Zn2SeTe [R3m], (11-20) surface, 4.2 Å film
functional: HSE06@PBE
computed smallest direct gap: 3.206 eV
lab value: bulk ZnSe0.5Te0.5 (alloy, F-43m): band gap 2.12 eV